First-principles data

Task: estimate the r2SCAN result for SrIrGa3Al [Pmma, No. 51].
Answer: average interband ε₂ between 800 and 2500 nm 16

Q: What does r2SCAN give for VCu4Au5 [P4/mmm]?
A: The vanadium electric field gradient (Vzz) is -0.58 ×10²¹ V/m², the quadrupole asymmetry parameter for vanadium is 0.00, the magnitude of the V quadrupole coupling constant is 0.726 MHz and the highest V NQR frequency is 0.156 MHz.